First-principles data

Compound & Space group & Case & Theory & Remark & Result \\
\hline
TiO$_2$ in the rutile structure with Te occupying 1 of the Ti sites in 8 formula units & - & stress-free, space group Cm & r2SCAN+rVV10 & not checked against measurements & effective coordination number of Te 5.6; largest displacement of Te from its ideal site 0.08 Å; largest displacement of O from its ideal site 0.16 Å \\
Ge$_3$LiSr$_2$ & Fmmm, #69 & r2SCAN structure, axes a < b < c & r2SCAN + spin-orbit coupling + Boltzmann transport with a constant mean free path & not checked against measurements & transverse orbital magnetoresistance Δρ/ρ (averaged over three axes, with field times mean free path at 100 T nm) 0.99 %; transverse orbital magnetoresistance Δρ/ρ (averaged over three axes, with field times mean free path at 1000 T nm) 44 %; longitudinal orbital magnetoresistance Δρ/ρ (averaged over three axes, with field times mean free path at 100 T nm) 0.20 %; longitudinal orbital magnetoresistance Δρ/ρ (averaged over three axes, with field times mean free path at 1000 T nm) 3.2 % \\
(2×1)-reconstructed Si(100) carrying one H on every dimer atom & - & etch step (*Si)Si(OH)3 + H2O2(g) → *Si(OH) + Si(OH)4(g) (H2O2 breaking the last Si-Si back bond; once the site has reacted with 2 H2O), 1.18 nm² cell & HSE06-D3(BJ)//r2SCAN+rVV10 & r2SCAN+rVV10 missed its lab check on barriers; a lower path may exist & activation barrier (from the adsorbed state) 1.06 eV; transition-state energy (relative to the separated reactants) 0.62 eV; reverse barrier (from the adsorbed products) 6.21 eV \\
lone Cu adatom on an Cr-doped Cu(100) surface (1/4 of top-layer sites substituted) & - & - & transition-state theory on r2SCAN+rVV10 with PBEsol's prefactor & not checked against measurements; the added element's arrangement is assumed & rate per path of hopping in the easiest direction (25 °C) 140 s⁻¹; rate per path of hopping in the easiest direction (100 °C) 18000 s⁻¹; rate per path of hopping in the easiest direction (250 °C) 4.4e+06 s⁻¹; rate per path of hopping in the easiest direction (400 °C) 9.5e+07 s⁻¹ \\